ωB97M-V//ωB97X-D3(BJ) run on gas-phase dissociation SiMe2(NH2) → SiMe(NH2) + CH3 (remark: not checked against measurements) finished: bond dissociation energy at 0 K = 1.97 eV
PBEsol run on Ca-alloyed SrTiO₃ perovskite with 4 Ca on the Sr sublattice per 8 formula units, one quasi-random cell, (110) film clamped to the lattice of SrRuO3, space group P1, pseudocubic axes a ≤ b, single domain at 0 K and fixed strain (remark: the same calculation in r2SCAN+rVV10 missed its lab check; the perovskite cell's tilts and polarity may come from its cation order; a very soft mode makes the permittivity uncertain normal to the film; functionals give different space groups; for one orientation of the dopants; the cell is polar, so this may be a frozen ferroelectric's response; omits the quantum motion that keeps real SrTiO3 non-polar) finished: lowest principal value of the static dielectric constant κ = 38.9, middle eigenvalue of the static dielectric tensor = 219, largest principal static dielectric constant = 700
HSE06 ΔSCF on r2SCAN+rVV10 geometries run on amorphous SiO2 with 4.1 OH per nm², surface O atom (bonded to H and Si, and to Al of the adsorbate; donating an H bond to O; 0.1 Å below the adsorbate-free surface's top heavy atom) beside intact adsorbed AlMe3, coverage 0.69 per nm² (remark: its lab check passed, but had no case like this; one small patch, and a learned potential made the glass; the surface is metastable, as it has a lower form; at best metastable, as a reacted form is lower) finished: O 1s XPS peak position on a binding-energy scale zeroed at the adsorbate-free surface's vacuum level and calibrated with one measured line = 538.72 eV, oxygen 1s core-electron binding energy shift (ΔCEBE) from the same level in the substrate = 0.55 eV
r2SCAN (VASP) run on Al (aluminum) (space group Fm-3m), Te solute atom at an Al lattice site, coherent TB on (111), (remark: this method missed its lab check) finished: change in fault energy per 1% of sites, estimated for a dilute random solid solution = -5.7 mJ/m²
HISS run on O vacancy near the nitrided SiO₂/4H-SiC interface (polar faces), 3.9 Å into the amorphous SiO2 from interface 1, the Si face, (0001), of 4H-SiC against nitrided SiO2, at a site bonded to 2 Si, Fermi level at the VBM of 4H-SiC, against O2 molecules (remark: one site in one model; not checked against measurements) finished: E_form(q = +1) = 6.21 eV, E_form(q = 0) = 6.61 eV, E_form(q = -1) = 10.41 eV
HSE06-D3(BJ) on r2SCAN+rVV10 geometries run on one HF molecule on a freestanding h-BN monolayer with one hydrogen-passivated nanopore (a six-atom hexagon removed, 6 rim atoms, one H per rim atom), in the physisorbed state finished: calculated band gap at Γ for a periodic sheet of 72 atoms = 5.64 eV
LDA on r2SCAN+rVV10 geometries run on free-standing (111) slab of polar orthorhombic (Pca21) ZrO₂ with 5 cation layers, polar c axis, 1 O replaced by N on the positive surface and 1 by F on the negative surface per 46 Å² cell (remark: not checked against measurements) finished: surface energy σ (mean of both faces, relative to the crystal and free HF and NH3 and H2O at 0 K) = 1.54 J/m², energy relative to the bulk monoclinic (P21/c) phase and free HF and NH3 and H2O at 0 K = 479.7 meV per cation, E(parent bulk) − E(monoclinic P21/c bulk) = 40.1 meV per cation, energy change from the bare film (per pair of charges put on the faces, taking up HF and NH3 and giving off H2O, negative if favorable) = 0.031 eV, difference in vacuum energy level, positively poled face minus negatively poled face = -0.32 eV
PBE0-D3(BJ)//ωB97X-D3(BJ) run on gas-phase dissociation ZnMe(SiH3) → ZnMe + SiH3 (remark: not checked against measurements) finished: bond dissociation energy at 0 K = 2.89 eV
vdW-DF2 run on Hf(OEt)4 adsorbed on bare Co(0001), molecular adsorbate, areal density 0.68 nm⁻² finished: length of the shortest adsorbate-to-surface Hf-Co bond = 2.75 angstrom
harmonic transition-state theory on rev-vdW-DF2 run on the reaction CN* → C* + N* on Co/Si-terminated CoSi(100) (remark: this method missed its lab check on barriers) finished: log10(k1/s⁻¹), forward step, T = 200 °C = -10.9, log10(k1/s⁻¹), forward step, T = 300 °C = -6.8, log10(k1/s⁻¹), forward step, T = 400 °C = -3.9
harmonic transition-state theory on optB88-vdW//rev-vdW-DF2 run on reaction Hf(N(CH3)2)2N* → Hf(N(CH3)2)N* + N(CH3)2* on Hf/N-terminated HfN(100) (remark: the same calculation in rev-vdW-DF2 missed its lab check on barriers; the program warned about an electronic state; the saddle has no imaginary mode on a rigid slab) finished: log10 of the backward rate constant in site⁻¹ s⁻¹ at 300 °C and unit coverages = 7.9
r2SCAN+SOC + Boltzmann transport run on Os2Al3 (space group I4/mmm) (remark: the same calculation in r2SCAN missed its lab check) finished: electron mean free path in the a direction at 295 K, as the ρλ product over the electron-phonon resistivity = 8.06 nm, c-axis electron mean free path at 295 K, ρλ/ρph = 7.76 nm, λe along a (current-weighted, T = 295 K) = 8.80 nm, electron mean free path along [001], weighted by contribution to the current, at 295 K = 7.71 nm
ωB97M-V//ωB97X-D3(BJ) run on gaseous SiHMe3, name: trimethylsilane finished: contribution of carbon 2p atomic orbitals to the molecular orbital that loses an electron on vertical ionization = 63 %, contribution of silicon 3p atomic orbitals to the molecular orbital that loses an electron on vertical ionization = 18 %, contribution of hydrogen 1s atomic orbitals to the molecular orbital that loses an electron on vertical ionization = 14 %, root-mean-square (RMS) radius of the orbital from which the electron is removed in vertical ionization = 1.9 angstrom
LDA run on Janus MoSSe homobilayer with atomic sequence Se-Mo-S-S-Mo-Se and stacking sequence AbA BcB from bottom to top, stacking order: bottom → top, anions: uppercase (remark: not checked against measurements) finished: spacing of the atomic planes bounding the van der Waals gap = 2.843 angstrom, electrostatic potential difference (vacuum above minus vacuum below) = -101.0 mV, interlayer C-mode frequency (rigid-layer approximation) = 23.2 cm^-1, out-of-plane rigid-layer mode frequency = 34.9 cm^-1, VB splitting at K (top two bands) = 106 meV, electrostatic potential offset Δφ of the upper layer relative to the lower (averaged over atomic positions) = -98.4 mV
HSE06 + Boltzmann transport with a constant relaxation time run on Nb4CoP (space group P4/mcc), r2SCAN structure (remark: the same calculation in r2SCAN missed its lab check on Hall coefficients for a constant mean free path; the mean Hall coefficient's sign depends on the scattering that is assumed) finished: ordinary Hall coefficient for B ∥ a and ωcτ ≪ 1 at 295 K (RH < 0 for electrons) = -27.8 ×10⁻¹⁰ m³/C, weak-field ordinary Hall constant at 295 K for a c-axis field (positive if hole-like) = -26.3 ×10⁻¹⁰ m³/C, ordinary ⟨RH⟩ (295 K, B → 0, orientation average) = -27.3 ×10⁻¹⁰ m³/C
PBEsol ΔSCF on r2SCAN+rVV10 geometries run on bare, unpassivated (-111) surface of the monoclinic polymorph of HfO₂, surface Hf atom (bonded to 6 O, and to Si of the adsorbate; 1.3 Å below the adsorbate-free surface's top heavy atom) beside reacted Si2H6 (split into SiH3 (on O) and SiH3 (on Hf)), areal coverage of 0.76 per square nanometer (remark: its lab check passed, but had no case like this; other products may be lower; less sure for a transition metal in a compound) finished: hafnium 4f7/2 core-electron binding energy shift (ΔCEBE) from the same level in the substrate = -0.21 eV